DFT results

Mo(110)-(2×1) with 0.5 ML of O in threefold hollow sites, surface Mo atom (bonded to O and 10 Mo, and to N of the adsorbate; 1.1 Å below the adsorbate-free surface's top heavy atom; one of 2 alike) beside intact adsorbed N2H4, surface coverage 0.89 nm⁻²
functional: r2SCAN+rVV10
d(Mo–O): 2.14 Å
shortest Mo–Mo bond length: 2.58 Å
upper end of the Mo–Mo bond-length range: 3.24 Å
Mo–N(ads) bond length: 2.34 Å